Simulation summary

hydroxylated α-cristobalite SiO$_2$(101) (single silanols, 4.9 OH/nm²), band of the Si-O stretch of OH bonded to Si (mixed with the bend of OH bonded to Si; motion of the slab's own bonds; 5 modes per cell) at the reacting site before the step O-H* + Si(nPr)Cl3 → O-SiCl3* + C3H8, 1.6 nm² cell by r²SCAN+rVV10 (remark: such values missed their lab check in r2SCAN+rVV10) => intensity-weighted band centre (harmonic) 915 cm⁻¹, harmonic wavenumber ν̃ of the deuterated analogue (D instead of H) 873 cm⁻¹